DFT results

Within r2SCAN, GeTe<sub>2</sub> (I-42d, no. 122) is found to have a Ge rms vibrational amplitude per axis at 0 K of 4.6 pm, a Ge rms vibrational amplitude per axis at room temperature of 13.0 pm, a Te rms vibrational amplitude per axis at 0 K of 4.7 pm and a Te rms vibrational amplitude per axis at room temperature of 14.8 pm.

Within r2SCAN, FeAsTe (P21/c) is found to have a Fe rms vibrational amplitude per axis at 0 K of 3.6 pm, a Fe rms vibrational amplitude per axis at room temperature of 5.6 pm, an As rms vibrational amplitude per axis at 0 K of 3.6 pm, an As rms vibrational amplitude per axis at room temperature of 6.2 pm, a Te rms vibrational amplitude per axis at 0 K of 3.1 pm and a Te rms vibrational amplitude per axis at room temperature of 6.0 pm.

Within r2SCAN, Pr<sub>2</sub>(C<sub>2</sub>O<sub>4</sub>)(HPO<sub>3</sub>)<sub>2</sub>·4H<sub>2</sub>O (P-1, no. 2) (remark: The zero-point shift is larger than 1.5 eV, far beyond any that we have tested, so it's doubtful; By 300 K the gap moves by over half of itself, which is too much for a theory of second order) is found to have a H rms vibrational amplitude per axis at 0 K of 14.7 pm, a H rms vibrational amplitude per axis at room temperature of 20.6 pm, a C rms vibrational amplitude per axis at 0 K of 5.9 pm, a C rms vibrational amplitude per axis at room temperature of 11.7 pm, an O rms vibrational amplitude per axis at 0 K of 7.4 pm and an O rms vibrational amplitude per axis at room temperature of 15.4 pm.

Within r2SCAN, Li<sub>6</sub>WN<sub>4</sub> (P4<sub>2</sub>/nmc, no. 137) is found to have a Li rms vibrational amplitude per axis at 0 K of 7.8 pm, a Li rms vibrational amplitude per axis at room temperature of 9.7 pm, a N rms vibrational amplitude per axis at 0 K of 5.4 pm, a N rms vibrational amplitude per axis at room temperature of 7.2 pm, a W rms vibrational amplitude per axis at 0 K of 2.6 pm and a W rms vibrational amplitude per axis at room temperature of 5.2 pm.

Within r2SCAN, SnLaSbO6 (P312, #149) is found to have an O rms vibrational amplitude per axis at 0 K of 5.6 pm, an O rms vibrational amplitude per axis at room temperature of 8.6 pm, a Sn rms vibrational amplitude per axis at 0 K of 3.1 pm, a Sn rms vibrational amplitude per axis at room temperature of 6.7 pm, a Sb rms vibrational amplitude per axis at 0 K of 3.0 pm and a Sb rms vibrational amplitude per axis at room temperature of 6.4 pm.

Within r2SCAN, IrSiS (P2<sub>1</sub>/c, no. 14) is found to have a Si rms vibrational amplitude per axis at 0 K of 4.2 pm, a Si rms vibrational amplitude per axis at room temperature of 6.0 pm, a S rms vibrational amplitude per axis at 0 K of 4.3 pm, a S rms vibrational amplitude per axis at room temperature of 6.1 pm, an Ir rms vibrational amplitude per axis at 0 K of 2.6 pm and an Ir rms vibrational amplitude per axis at room temperature of 5.1 pm.

Within r2SCAN, Ba2Zn2AsPO (Cm) is found to have an As rms vibrational amplitude per axis at 0 K of 4.2 pm, an As rms vibrational amplitude per axis at room temperature of 8.9 pm, a Ba rms vibrational amplitude per axis at 0 K of 4.0 pm and a Ba rms vibrational amplitude per axis at room temperature of 10.2 pm.

Within r2SCAN, ordered Mg<sub>0.25</sub>Cd<sub>0.75</sub>Te (I-42m, no. 121) is found to have a Mg rms vibrational amplitude per axis at 0 K of 6.3 pm, a Mg rms vibrational amplitude per axis at room temperature of 14.1 pm, a Cd rms vibrational amplitude per axis at 0 K of 4.9 pm, a Cd rms vibrational amplitude per axis at room temperature of 15.2 pm, a Te rms vibrational amplitude per axis at 0 K of 4.3 pm and a Te rms vibrational amplitude per axis at room temperature of 13.0 pm.

Within r2SCAN, stannite-type Cu<sub>2</sub>ZnSiTe<sub>4</sub> is found to have a Te rms vibrational amplitude per axis at 0 K of 3.9 pm and a Te rms vibrational amplitude per axis at room temperature of 9.9 pm.

Within r2SCAN, double perovskite Ba<sub>2</sub>InTaO<sub>6</sub> is found to have an O rms vibrational amplitude per axis at 0 K of 6.1 pm, an O rms vibrational amplitude per axis at room temperature of 9.3 pm, an In rms vibrational amplitude per axis at 0 K of 3.0 pm, an In rms vibrational amplitude per axis at room temperature of 5.4 pm, a Ba rms vibrational amplitude per axis at 0 K of 3.6 pm and a Ba rms vibrational amplitude per axis at room temperature of 8.0 pm.

Within r2SCAN, scheelite-type YVO4 (I41/a) is found to have an O rms vibrational amplitude per axis at 0 K of 5.7 pm, an O rms vibrational amplitude per axis at room temperature of 8.3 pm, a V rms vibrational amplitude per axis at 0 K of 3.7 pm, a V rms vibrational amplitude per axis at room temperature of 6.3 pm, an Y rms vibrational amplitude per axis at 0 K of 3.5 pm and an Y rms vibrational amplitude per axis at room temperature of 6.6 pm.

Within r2SCAN, Cu2InGaS4 (I-4) is found to have a S rms vibrational amplitude per axis at 0 K of 5.0 pm, a S rms vibrational amplitude per axis at room temperature of 9.2 pm, a Cu rms vibrational amplitude per axis at 0 K of 5.4 pm, a Cu rms vibrational amplitude per axis at room temperature of 12.5 pm, a Ga rms vibrational amplitude per axis at 0 K of 4.3 pm and a Ga rms vibrational amplitude per axis at room temperature of 9.2 pm.

Within r2SCAN, Cd8Te7Se (F-43m) is found to have a Se rms vibrational amplitude per axis at 0 K of 4.6 pm, a Se rms vibrational amplitude per axis at room temperature of 12.6 pm, a Cd rms vibrational amplitude per axis at 0 K of 4.8 pm, a Cd rms vibrational amplitude per axis at room temperature of 15.1 pm, a Te rms vibrational amplitude per axis at 0 K of 4.2 pm and a Te rms vibrational amplitude per axis at room temperature of 12.9 pm.

Sr<sub>6</sub>YAl(BO<sub>3</sub>)<sub>6</sub> (R-3, no. 148) was studied in r2SCAN, where its B rms vibrational amplitude per axis at 0 K equals 5.2 pm, its B rms vibrational amplitude per axis at room temperature equals 7.5 pm, its O rms vibrational amplitude per axis at 0 K equals 5.8 pm, its O rms vibrational amplitude per axis at room temperature equals 8.9 pm, its Al rms vibrational amplitude per axis at 0 K equals 4.4 pm and its Al rms vibrational amplitude per axis at room temperature equals 6.7 pm.

Ga8As7P (F-43m) was studied in r2SCAN, where its P rms vibrational amplitude per axis at 0 K equals 4.7 pm, its P rms vibrational amplitude per axis at room temperature equals 8.1 pm, its Ga rms vibrational amplitude per axis at 0 K equals 4.3 pm, its Ga rms vibrational amplitude per axis at room temperature equals 9.0 pm, its As rms vibrational amplitude per axis at 0 K equals 4.0 pm and its As rms vibrational amplitude per axis at room temperature equals 8.3 pm.

Within r2SCAN, Ca<sub>2</sub>TiO<sub>4</sub> (Pnma, no. 62) is found to have an O rms vibrational amplitude per axis at 0 K of 5.8 pm, an O rms vibrational amplitude per axis at room temperature of 8.9 pm, a Ca rms vibrational amplitude per axis at 0 K of 4.8 pm, a Ca rms vibrational amplitude per axis at room temperature of 8.5 pm, a Ti rms vibrational amplitude per axis at 0 K of 4.0 pm and a Ti rms vibrational amplitude per axis at room temperature of 7.4 pm.